{"formula": "hexagonal YbCdSn", "sg": "P-62m, no. 189", "xc": "mBEEF", "density of states within about 0.2 eV of the Fermi level [states/eV per atom]": 0.140}
{"formula": "monoclinic Zr3Cr2N5(100) surface", "sg": "C2/m, no. 12", "case": "8.8 Å slab", "xc": "r²SCAN", "density of states within about 0.2 eV of the Fermi level [states/eV per atom]": 0.103, "spin polarisation near the Fermi level [%]": -97.06, "largest spin moment on one atom [μB]": 3.145}
{"formula": "monoclinic Nb4Au(001) surface", "sg": "C2/m, no. 12", "case": "21.7 Å slab", "xc": "r²SCAN", "density of states within about 0.2 eV of the Fermi level [states/eV per atom]": 0.872}
{"formula": "SrLaO4", "sg": "Cm", "xc": "HISS", "density of states within about 0.2 eV of the Fermi level [states/eV per atom]": 0.736}
{"formula": "rhombohedral BaNiGe2(11-20) surface", "sg": "R-3m, no. 166", "case": "4.1 Å slab", "xc": "r²SCAN", "density of states within about 0.2 eV of the Fermi level [states/eV per atom]": 0.800}
{"formula": "orthorhombic ScTiNi(001) surface", "sg": "Pnma, no. 62", "case": "14.7 Å slab", "xc": "r²SCAN", "density of states within about 0.2 eV of the Fermi level [states/eV per atom]": 0.859}
{"formula": "monoclinic TaPtSe3Te", "sg": "Cm, no. 8", "case": "freestanding sheet, 1 layer thick", "xc": "MS0", "density of states within about 0.2 eV of the Fermi level [states/eV per atom]": 0.581}
{"formula": "hexagonal ScPdGa(10-10) surface", "sg": "P-62m, no. 189", "case": "18.9 Å slab", "xc": "TASK", "density of states within about 0.2 eV of the Fermi level [states/eV per atom]": 0.531}
{"formula": "monoclinic PtTe5(100) surface", "sg": "P2/m, no. 10", "case": "10.2 Å slab", "xc": "DFT-LDA", "density of states within about 0.2 eV of the Fermi level [states/eV per atom]": 0.613}
{"formula": "orthorhombic dimanganese boride(010) surface", "sg": "Fddd, no. 70", "case": "5.3 Å slab", "xc": "r²SCAN", "remark": "doubtful", "density of states within about 0.2 eV of the Fermi level [states/eV per atom]": 0.477, "spin polarisation near the Fermi level [%]": 4.84, "largest spin moment on one atom [μB]": 3.621}
{"formula": "Cu3Au-type PuPd3", "xc": "vdW-DF-cx", "density of states within about 0.2 eV of the Fermi level [states/eV per atom]": 5.699, "mean Fermi velocity [10⁵ m/s]": 0.825}
{"formula": "rhombohedral Sc2Hf2Zr(10-11) surface", "sg": "R-3m, no. 166", "case": "8.2 Å slab", "xc": "HISS", "density of states within about 0.2 eV of the Fermi level [states/eV per atom]": 0.996}
{"formula": "tetragonal CaCoMnGe2(100) surface", "sg": "I-4m2, no. 119", "case": "7.9 Å slab", "xc": "DFT-LDA", "density of states within about 0.2 eV of the Fermi level [states/eV per atom]": 0.707, "spin polarisation near the Fermi level [%]": -18.88, "largest spin moment on one atom [μB]": 2.850}
{"formula": "orthorhombic PbFe2HfO6(010) surface", "sg": "Pmn21, no. 31", "case": "11.1 Å slab", "xc": "GGA-PBEsol", "remark": "not the ground state", "density of states within about 0.2 eV of the Fermi level [states/eV per atom]": 0.541, "spin polarisation near the Fermi level [%]": -52.39, "largest spin moment on one atom [μB]": 2.882}
{"formula": "NiCuIn4", "case": "(101) surface slab, slab thickness ca. 7 Å, Miller indices {111} referred to the underlying cubic lattice", "xc": "rev-vdW-DF2", "density of states within about 0.2 eV of the Fermi level [states/eV per atom]": 0.496}
{"formula": "tetragonal HfNbIn(110) surface", "sg": "I4mm, no. 107", "case": "12.5 Å slab", "xc": "r²SCAN+D3(BJ)", "density of states within about 0.2 eV of the Fermi level [states/eV per atom]": 1.291}
{"formula": "monoclinic Zr3MoC2N2", "sg": "Cm, no. 8", "xc": "rev-vdW-DF2", "density of states within about 0.2 eV of the Fermi level [states/eV per atom]": 0.411}
{"formula": "tetragonal Rh2AgSi(110) surface", "sg": "P4/mmm, no. 123", "case": "4.0 Å slab", "xc": "HSE", "density of states within about 0.2 eV of the Fermi level [states/eV per atom]": 0.438}
{"formula": "cubic RuRhAlSi(110) surface", "sg": "F-43m, no. 216", "case": "10.4 Å slab", "xc": "r²SCAN", "density of states within about 0.2 eV of the Fermi level [states/eV per atom]": 0.351}
{"formula": "hexagonal Ti3Cu4Si2(10-10) surface", "sg": "P-62m, no. 189", "case": "15.7 Å slab", "xc": "vdW-DF3-opt2", "density of states within about 0.2 eV of the Fermi level [states/eV per atom]": 0.592}
{"formula": "tetragonal BaFe2Si2(101) surface", "sg": "I4/mmm, no. 139", "case": "11.4 Å slab", "xc": "HISS", "density of states within about 0.2 eV of the Fermi level [states/eV per atom]": 0.273, "spin polarisation near the Fermi level [%]": 45.88, "largest spin moment on one atom [μB]": 2.950}
{"formula": "tetragonal CaZrIr2Al", "sg": "I-4m2, no. 119", "xc": "vdW-DF3-opt1", "density of states within about 0.2 eV of the Fermi level [states/eV per atom]": 0.510}
{"formula": "cubic InNiSb(110) surface", "sg": "F-43m, no. 216", "case": "6.6 Å slab", "xc": "GGA-PBEsol", "density of states within about 0.2 eV of the Fermi level [states/eV per atom]": 0.657}
{"formula": "BaPt4Al4", "case": "(101) surface slab, approximately 8 Å thick, indexed in the ordered unit cell, with In on the outermost Al sites", "xc": "r²SCAN", "density of states within about 0.2 eV of the Fermi level [states/eV per atom]": 0.465}